Q: What does DD-r²SCAN give for substitutional Se on the O site in bixbyite indium sesquioxide (net magnetization 1 μB (q = +5), 0 μB (q = +4)) (remark: it has rearranged away from the named sites; one charge is never the lowest (negative U); an unsure charge correction; such values missed their lab check)?
A: The Franck–Condon shift d$_{FC}$ in charge state +5, from the geometry of charge state +4 is 0.97 eV, the mean number of phonons emitted (Huang–Rhys factor) on relaxing in charge state +5 from the charge +4 geometry is 36, the effective phonon energy at charge +5, +5/+4 configuration coordinate is 23 meV, the Franck–Condon shift d$_{FC}$ in charge state +4, from the geometry of charge state +5 is 1.05 eV, the mean number of phonons emitted (Huang–Rhys factor) on relaxing in charge state +4 from the charge +5 geometry is 40 and the effective phonon energy at charge +4, +5/+4 configuration coordinate is 22 meV.

Q: What does HSE06 hybrid DFT give for Al on Si's site next to interstitial O in diamond cubic Si (space group Fd-3m) (net spin 0 μB at charge +1 and 1 μB at charge 0) (remark: one charge is never the lowest (negative U); from an extrapolated curve; such values missed their lab check)?
A: The Franck–Condon shift d$_{FC}$ in charge state +1, from the geometry of charge state 0 is 0.62 eV and the Franck–Condon shift d$_{FC}$ in charge state 0, from the geometry of charge state +1 is 0.92 eV.